1. SiC (P3m1, trigonal), +1.5% shear strain between [11-20] and [0001]: mBJ median optical transition energy 8.421 eV
2. C6H12N2O4 (P-1, triclinic): r2SCAN+rVV10 median optical transition energy 12.08 eV
3. ZnPb2F6 (I4/mmm, tetragonal): PBEsol median optical transition energy 7.726 eV, harmonic mean of the directional hole effective masses 1.132 mₑ
4. AuCl3 (P21/c, monoclinic): mBJ median optical transition energy 4.923 eV
5. 2H-WTe2 (P63/mmc, hexagonal), at 3 GPa: r2SCAN+rVV10 median optical transition energy 3.633 eV
6. Pb2HfSrO6 (F-43m, cubic): r²SCAN median optical transition energy 6.986 eV
7. SnCdPb2S4 (Pmm2, orthorhombic): TASK median optical transition energy 3.910 eV
8. V2ZnO6 (C2, monoclinic): SOGGA median optical transition energy 5.419 eV